Simulation summary

* ordered In0.875Al0.125Sb (100) surface [F-43m, cubic], terminated by half a plane of In over 4 Sb, from the bulk band edges: HSE06 ionization energy 4.62 eV
* ordered Mg0.75Hg0.25Se [P-43m, cubic], interstitial Mg: r2SCAN+rVV10 with HSE06 band edges (remark: further charges may be stable) trap level E_t − E_v (2+/0) 2.15 eV, trap depth E_c − E_t (2+/0) 0.18 eV
* MoYB4 (100) surface [Pbam, orthorhombic], terminated by B (out of YMoB) over B, YMo (out of YMoB), B, B, B, B, YMoB, B, B, YMoB and B, from the bulk band edges: r2SCAN electron affinity (EA) 4.14 eV
* Sr5(PO4)3F [P63/m], neutral P vacancy, P-rich: r2SCAN ΔE_f 13.41 eV
* monoclinic ZrO2 [P21/c], N on O's site next to interstitial F: PBE0 (remark: N_O–F_i(+6) can rearrange into a lower defect; the host may rearrange around N_O–F_i(+6); N_O–F_i(+6) may not be converged; N_O–F_i can rearrange into a lower defect; F_i(+1) can rearrange into a lower defect; F_i can rearrange into a lower defect) pair binding energy for N_O^{5+} + F_i^{+} → (N_O-F_i)^{6+} (positive if bound) 1.61 eV
* ZrTeS [C2/m, monoclinic]: r2SCAN+rVV10 exfoliation energy 18.6 meV Å⁻², exfoliation energy 79 meV per atom, single-layer ionization energy (IE) 5.18 eV
* MgB2C2 [Cmce, orthorhombic], neutral Mg-site vacancy, 8f (0, 0.22, 0.49), under magnesium-rich growth conditions: r2SCAN unrelaxed E_form 3.40 eV, ΔM_net 0.0 μB
* AgPO3 (silver metaphosphate) [P2_1/c, monoclinic], (10-1) face, terminated by O over Ag, PO2, O and P, from the bulk band edges: HSE06 electron affinity (EA) 3.75 eV
* ordered Hg0.125Cd0.875Te [F-43m, cubic], antisite Te on the Hg sublattice: DD-RSH-CAM (remark: further charges may be stable) ZPL position for electron capture by a center of charge +1 1.11 eV, lattice relaxation energy for electron capture by the +1 charge state 0.39 eV, mean phonon energy E_ph for capture of an electron by the +1 charge state 15 meV, Huang–Rhys factor S (lower bound, electron capture, q = +1) 26.5, classical barrier height E_b for radiationless electron capture at defect charge +1 0.33 eV, peak emission energy E_em for electron capture at charge +1 (if radiative) 0.72 eV
* Sr(NO3)2 (strontium nitrate) [Pa-3, cubic], F-for-O substitution: DD-RSH-CAM trap level E_t − E_v (+/0) 4.01 eV, trap depth E_c − E_t (+/0) 5.26 eV, trap level E_t − E_v (0/−) 4.70 eV, trap depth E_c − E_t (0/−) 4.56 eV
* wurtzite gallium nitride, pair made of an In-for-Ga substitution and an Al-for-Ga substitution: r2SCAN pair binding energy for Al_Ga^{0} + In_Ga^{0} → (Al_Ga-In_Ga)^{0} (positive if bound) 0.03 eV
* ordered ZnSn0.5Si0.5P2 [I-4, tetragonal], antisite Sn on the Zn sublattice, position 2a, x/a = 0, y/b = 0, z/c = 0: r2SCAN with HSE06 band edges ZPL energy for hole capture by the +1 charge state 1.45 eV, Franck–Condon shift for hole capture at charge +1 0.24 eV, mean phonon energy of the q → q + 1 hole-capture transition with q = +1 34 meV, lower limit on the Huang–Rhys factor for hole capture by a center of charge +1 7.0, classical activation barrier to radiationless hole capture at a centre of charge +1 1.52 eV, E_em (radiative h⁺ capture, initial charge +1) 1.21 eV